Ba2Mg4Pb3Sb (P-4m2) by DFT-PBEsol (remark: doubtful: the cell and its end members may not have kept one structure) => mixing energy relative to BaMg2Pb2 and BaMg2Sb2 in the P4/nmm structure 2.180 meV/atom